DFT results

crystal	symmetry	functional	K<sub>0</sub> [GPa]
LaCuZn2Ge	Imm2	PET-OMat-S (machine-learned potential)	78